DFT results

PBE predicts that B2 cobalt aluminide (biaxially strained by -1.6% in the (001) plane) has an average volume per atom of 11.4 Å3/atom.